Simulation summary

[HSE12] AgCu₃ (I4/mmm, tetragonal): lowest optical phonon at the zone centre (negative if imaginary) = 110.5 cm⁻¹
[GGA-PBEsol] Hg₃MgSSe₂Te (Cm, monoclinic), (100)-plane biaxial strain: +2.4%: lowest optical phonon at the zone centre (negative if imaginary) = 24.63 cm⁻¹
[r2SCAN meta-GGA] Ag₂GeTe₄Zn (I4̄, tetragonal): lowest optical phonon at the zone centre (negative if imaginary) = 27.63 cm⁻¹, mean lattice thermal conductivity at 300 K = 1.528 W/(m K), lattice thermal conductivity across the c axis at 300 K = 1.514 W/(m K), mean lattice thermal conductivity at 300 K with a single isotope of each element = 1.536 W/(m K)
[GGA-PBEsol] AlGaTe3 (Cc), +1% biaxial strain in the (100) plane: lowest optical phonon at the zone centre (negative if imaginary) = 29.07 cm⁻¹